PdCu on H-terminated diamond(001)
functional: r2SCAN meta-GGA
interface energy per unit area: 1.64 J/m2

AlSb(001) covered by HfIr<sub>3</sub>
functional: r2SCAN meta-GGA
interface energy per unit area: 0.83 J/m2

W on AlGaSb2(110)
functional: r2SCAN meta-GGA
interface energy per unit area: 1.50 J/m2

ScAl3 on InAlP2(110)
functional: r2SCAN meta-GGA
interface energy per unit area: -0.89 J/m2

AlGaSb<sub>2</sub>(001) covered by Pt
functional: r2SCAN meta-GGA
interface energy per unit area: -2.27 J/m2

β-Ga<sub>2</sub>O<sub>3</sub>(100) covered by TiSb<sub>2</sub>
functional: r2SCAN meta-GGA
interface energy per unit area: -0.43 J/m2

SiGe(110) covered by Os
functional: r2SCAN meta-GGA
interface energy per unit area: 1.25 J/m2

InAlP<sub>2</sub>(001) covered by TaSi<sub>2</sub>
functional: r2SCAN meta-GGA
interface energy per unit area: 1.34 J/m2

6H-SiC(000-1) covered by TaIr<sub>3</sub>
functional: r2SCAN meta-GGA
interface energy per unit area: 1.57 J/m2

Si(001) covered by Nb<sub>5</sub>Si<sub>3</sub>, with Sc segregation
functional: r2SCAN meta-GGA
interface energy per unit area: 1.08 J/m2

Ta2Si on Si(001), with segregated Li
functional: r2SCAN meta-GGA
interface energy per unit area: 1.28 J/m2

VH2 on 4H-SiC(000-1)
functional: r2SCAN meta-GGA
interface energy per unit area: 0.81 J/m2